DFT-r2SCAN predicts that YCo4B (No. 191) has a density ρ of 7.54 g/cm^3, an energy relative to the most stable decomposition products of 57 meV atom⁻¹, a cohesive energy of the solid of 5.08 eV atom⁻¹ and a DOS at E_F of 0.57 per eV per atom.